Compound, Case, Functional, Remark, Result
amorphous HfO2 film surface with an areal OH density of 6.7/nm², "reaction O-H* + GaMe3 → O-GaMe2* + CH4 (GaMe3 = trimethylgallium) at a full inhibitor layer of (dimethylamino)trimethylsilane (bound by SiMe3(NMe2) + H* → SiC3H9* + C2H7N; 2.5 per nm²), 1.19 nm² surface unit cell, gas-phase pressure of 10 Pa", transition-state theory on ωB97M-V//r2SCAN+rVV10, not checked against measurements; one patch of a glass that a learned potential made; with estimated vibrations, "activation energy of the reaction from the adsorbed state, from the local Arrhenius slope at 250 °C 0.78 eV; log10 of the rate constant from the adsorbed state in s⁻¹ at 250 °C 5.6; decadic logarithm of the reverse reaction rate constant, k in s⁻¹, at 250 °C -5.3; decadic logarithm of the rate constant for release of the gaseous product from the surface in s⁻¹ at 250 °C 12.8; log10 of the reaction probability per surface collision at 250 °C -6.5"
α-cristobalite SiO2(101) with a surface NH2 density of 4.9 nm⁻², "tetrakis(ethylmethylamido)hafnium adsorbed, 1.63 nm² surface unit cell, gas-phase pressure of 10 Pa", transition-state theory on ωB97M-V//r2SCAN+rVV10, "not checked against measurements; the slab has a lower form; the surface is metastable, as it has a lower form", "log₁₀ of the equilibrium fractional surface coverage of the undissociated molecule at 250 °C, reactions excluded -8.4"
bare (110) face of tungsten, "MoO2Br2 adsorbed on a full inhibitor layer of aniline (bound by aniline → C6H6N* + ½ H2; 2.7 per nm²), less one molecule per cell,, 1.48 nm² surface unit cell, gas-phase pressure of 10 Pa", transition-state theory on rev-vdW-DF2//r2SCAN+rVV10, not checked against measurements; with estimated vibrations, "log₁₀ of the equilibrium fractional surface coverage of the undissociated molecule at 400 °C, reactions excluded 0.0"
bare (110) face of copper, "reaction Ru(tmm)(CO)3 → Ru(tmm)(CO)2* + CO* (Ru(tmm)(CO)3 = tricarbonyl(trimethylenemethane)ruthenium) at a full inhibitor layer of aniline (bound by aniline → C6H6N* + ½ H2; 3.7 per nm²), 1.08 nm² supercell", rev-vdW-DF2//r2SCAN+rVV10, not checked against measurements, reaction energy from the separated reactants to the adsorbed products 0.14 eV
bare TiN(100), "reaction Co(CO)3(NO) → Co(CO)3* + NO* at a full inhibitor layer of butanethiol (bound by BuSH → C4H9S* + ½ H2; 5.6 per nm²), 1.78 nm² cell", r2SCAN+rVV10, "other bonds change too; the inhibitors move aside, over an unknown barrier; the reference layer relaxed to a lower form", transition-state Co–N distance (reacting atoms) 2.94 Å; transition-state N–Ti distance (reacting atoms) 1.91 Å
bare (0001) face of ruthenium, "reaction Ir(acac)3 → C15H20IrO6* + H* (by C-H scission; Ir(acac)3 = tris(acetylacetonato)iridium), 1.57 nm² supercell", optB88-vdW//r2SCAN+rVV10, r2SCAN+rVV10 missed its lab check on barriers; crowded by its periodic images; the adsorbed molecule has a nearly broken bond, activation barrier relative to the adsorbed state 1.04 eV